Simulation summary

Crystal  Space group  Case  Functional  Remark  Result
HBr adsorbed on N-precovered Mo(110) with 8.0 N atoms per nm²  -  simulation cell of 1.12 nm² in the surface plane  r2SCAN+rVV10//rev-vdW-DF2  the same calculation in rev-vdW-DF2 missed its lab check on clean surfaces; it binds differently on the clean surface  change in adsorption energy relative to the clean surface (positive = weaker binding) 0.22 eV
Sc-substituted wurtzite AlN (41.7% cation-site substitution)  -  (0001) film, equibiaxial strain -1%, one SQS realization, cell contents Al28Sc20N48  GGA-PBEsol  not checked against measurements  static k value perpendicular to the c-axis at fixed strain 10.25; ε∥(0) for E ∥ c at fixed strain 14.16
clean Ge(100)-p(2×2) surface with asymmetric dimers  -  N atom (bonded to 2 H and C, and to Ge of the surface) of intact adsorbed aniline, adsorbate coverage of 0.78 per nm²  r2SCAN ΔSCF on r2SCAN+rVV10 geometries  not checked against measurements  N 1s binding energy minus that of N bonded to 2 H and C in gas-phase aniline 0.61 eV; initial-state part of the N 1s shift (relative to N bonded to 2 H and C in gaseous aniline) 2.93 eV; final-state (screening) part of the N 1s shift (relative to N bonded to 2 H and C in gaseous aniline) -2.32 eV
gaseous NiCl2(C2H4)  -  name: dichloro(ethylene)nickel  ωB97M-V//ωB97X-D3(BJ)  -  Cl 3p contribution to the orbital from which the electron is removed in vertical ionisation 52 %; Ni 3d contribution to the orbital from which the electron is removed in vertical ionisation 48 %; r_rms of the orbital vacated on vertical ionisation 1.8 Å
formation of the [Hf(C6H5O7)(OH)2(H2O)2]⁻ anion by H⁺ release from aqueous [Hf(C6H5O7)(OH)(H2O)3]  -  ligand, in any protonation state: citrate  PBE0-D3(BJ)/SMD//B3LYP-D4 with 12 explicit outer waters  the same calculation in ωB97M-V/SMD missed its lab check; the method's mean absolute error on like measurements is 2.2 log units  pK_a at 25 °C 6.5
GaN  -  P–P complex (PN–PN), charge +2, atom: P with 4 Ga at 2.26 to 2.53 Å and 1 P at 2.33 Å, part of the defect  PBEsol ΔSCF on r2SCAN geometries  such values missed their lab check, which had only other elements  P 2p core-level binding energy shift relative to substitutional P on the Ga site in charge state +2 -3.74 eV
zinc-blende GaAs  F-43m  Co on Ga's site, in the growth that favours it most, with chemical potentials relative to the elements of 0 eV for Co and -0.48 eV for Ga  r2SCAN with HSE06 band edges  not checked against measurements  formation energy in the 0 charge state with the Fermi level at the valence band maximum 1.30 eV; formation energy in the -1 charge state with the Fermi level at the valence band maximum 1.49 eV; formation energy in the -2 charge state with the Fermi level at the valence band maximum 3.08 eV; formation energy (EF = Eg/2) 0.81 eV
reaction IrCp(CO)2(g) + SiHCl3(g) + 3/2 H2(g) → IrSi(s) + CpH(g) + 2 CO(g) + 3 HCl(g)  -  -  optB88-vdW//rev-vdW-DF2  this method missed its lab check, putting depositions too far uphill  reaction energy (electronic) 2.21 eV; thermodynamic driving force as ΔG of reaction at 200 °C, each gas at 1 bar 0.41 eV; thermodynamic driving force as ΔG of reaction at 300 °C, each gas at 1 bar 0.04 eV; thermodynamic driving force as ΔG of reaction at 400 °C, each gas at 1 bar -0.31 eV
gas-phase dissociation HfH(NMe2)3 → HfH(NMe2)2 + NMe2  -  -  PBE0-D3(BJ)//ωB97X-D3(BJ)  not checked against measurements  bond dissociation energy D_0 4.12 eV
fcc Rh(111) / Mo-terminated A15 Mo3Si(001) junction  -  layers listed bottom to top, 15:4 commensurate supercell, up to 1.4% strain, close-packed directions misaligned by 14° between successive crystals  r²SCAN  an idealized interface  vertical spacing between the top Rh plane and the bottom Mo3Si plane 0.08 Å; shortest Rh-Si distance between the lower Rh and the upper Mo3Si 2.29 Å; shortest Rh-Mo distance between the lower Rh and the upper Mo3Si 2.48 Å
dried amorphous SiO2, with strained, exposed Si and 1.4 free OH per nm²  -  reaction BCl3 → BCl2* + Cl* (opening one of the surface's Si-O bonds), 1.45 nm² cell, gas at 10 Pa  transition-state theory on optB88-vdW//r2SCAN+rVV10  r2SCAN+rVV10 missed its lab check on sticking probabilities; one patch of a glass that a learned potential made; the product can fall back, so it assumes a further step that takes 1 s; the slab has a lower form  base-10 logarithm of the per-site net rate in s⁻¹ at 150 °C, assuming no competing reactions 3.8; base-10 logarithm of the per-site net rate in s⁻¹ at 250 °C, assuming no competing reactions 3.2; base-10 logarithm of the per-site net rate in s⁻¹ at 350 °C, assuming no competing reactions 1.5; base-10 logarithm of the per-site net rate in s⁻¹ at 450 °C, assuming no competing reactions -0.4
beta-Ga2O3  C2/m  F on O's site next to a vacancy of O, in its lowest form at each charge  r²SCAN  not checked against measurements  Ω_rel for q = +1 with EF at the valence-band maximum -2.2 Å³; relaxation volume (charge state +1, electron reservoir at the CBM) 5.0 Å³; dE_f/dε_∥ ((001) biaxial strain, tension positive, charge state +1, EF = E_VBM) 96 meV/%; dE_f/dε (uniaxial stress ∥ [100], tensile ε > 0, q = +1, EF = E_VBM) -29 meV/%